DFT results

ordered AlP0.6Sb0.4 (Imm2), neutral interstitial antimony (Sb_i), 50-atom cell / r²SCAN / largest atomic shift in the host crystal: 1.059 Å
Ni8 Sb1 (I4/mmm), (001) surface, 5.4 Å film / r²SCAN / work function Φ: 4.79 eV
Mg1 Zr1, (001) surface slab, about 10 Å thick ({100} on the underlying cubic axes), with Cd for the outermost Mg / GGA-PBEsol / N(E) within ~0.2 eV of E_F: 1.219 states/eV per atom
Ge1 In1 Pd4 Pt1 (P4/mmm), substitutional silver impurity at the platinum site (Ag_Pt), 1 in 4 / r²SCAN / N(E) within ~0.4 eV of E_F: 0.298 states/eV per atom